Calculated properties

Calculations on YOs (space group P6_3/mmc) with PBEsol yield a wavenumber of the lowest-lying optical phonon at the Brillouin zone centre (negative if imaginary) of 88.45 1/cm.
With PET-OMat-S (machine-learned potential), we obtain for CsKNaSb (space group P-3m1) (-4.5% uniaxial strain along [11-20], other dimensions held) a wavenumber of the lowest-lying optical phonon at the Brillouin zone centre (negative if imaginary) of 32.19 1/cm.